Compound & Space group & Case & Theory & Remark & Substitution energy [eV] \\
\hline
Ag3AuSc2 & #99 & In_{Au}, 1 in 4 & r2SCAN+SOC & doubtful & 0.89 \\
Ni3Sn & #194 & Ga_{Sn}, 1 in 6 & MACE-MPA-0 (machine-learned potential) & - & -0.30 \\
Ti3Nb2C2N3 & I4/mmm & P substituting for N (next to 2 Nb and 4 Ti), 1 in 15 & PBEsol & - & 3.04 \\
chalcopyrite silver aluminum telluride & - & Ga_{Al}, 1 in 8 & LDA & - & 0.40 \\
cubic boron nitride & - & In_{B}, 1 in 27 & r2SCAN+D3(BJ) & doubtful: it includes the strain energy of another functional's geometry & 10.34 \\
Mo2SSeTe2 & - & Bi_{Se} in a sheet, 1 in 6 & PBEsol & - & 2.16 \\
Al11NbTi4 & #99 & Zr_{Nb}, 1 in 4 & SevenNet-0 (machine-learned potential) & - & 0.08 \\
Al4CuNiRu2 & #8 & Co_{Ni}, 1 in 4 & PBEsol & - & 0.19 \\
CuMg2Sc & #12 & Li_{Mg} (12-fold site), 1 in 16 & SOGGA & doubtful: it includes the strain energy of another functional's geometry & 0.30 \\
Ag5Al4Cu & #6 & Zn_{Ag} (site 4 of 5), 1 in 20 & HSE06 & - & 0.10 \\
Y2RhSi3 & P63/mmc & Zr substituting for Y (next to 12 Si), 1 in 8 & PET-OMAD-S (machine-learned potential) & - & 0.34 \\
211 MAX phase AlCTa2 & - & In_{Ta}, 1 in 16 & PBEsol & - & 3.67 \\
BaCuAlSi2 & I-4m2 & As substituting for Si, 1 in 10 & SevenNet-0 (machine-learned potential) & - & -0.64 \\
Cd6STe5 & #156 & Ga_{Cd} (site 4 of 6), 1 in 18 & BEEF-vdW & doubtful: it includes the strain energy of another functional's geometry & 0.70 \\
Ge3Hf5 & #193 & Ni_{Ge}, 1 in 12 & PBEsol & doubtful & 1.38 \\
Heusler Co2MnSi & #225 & Mg_{Si}, 1 in 8 & MS-PBEl & doubtful: it includes the strain energy of another functional's geometry & 2.23 \\
AlGaIn2Sb4 & #115 & Si_{Ga}, 1 in 4 & HSE06 & doubtful: it includes the strain energy of another functional's geometry & 1.60 \\
AgTiZn6 & #123 & Au_{Zn} (next to 2 Ag, 2 Ti and 8 Zn), 1 in 24 & TM & doubtful: it includes the strain energy of another functional's geometry & -0.41 \\
D022 niobium trialuminide & - & Fe_{Al} (site 2 of 2), 1 in 27 & PBEsol & - & 1.31 \\
SrO2 & Cmcm & La substituting for Sr, 1 in 12 & MACE-MPA-0 (machine-learned potential) & doubtful: it relaxed to a cell whose proportions differ from the given one's by over 8% & -1.69 \\
In4S3Se2Te & #8 & As_{Se} (site 1 of 2), 1 in 6 & rVV10 & - & 1.45 \\
Sc2ZrGa2 & P4/mbm & Zn substituting for Ga, 1 in 12 & PET-OMAD-S (machine-learned potential) & - & 0.75 \\
orthorhombic barium titanate & - & Au_{Ti}, 1 in 6 & HSE06 & - & 11.57 \\
C8NbSi4Zr3 & #6 & B_{C} (site 1 of 8), 1 in 16 & AM05 & doubtful: it includes the strain energy of another functional's geometry & 0.91 \\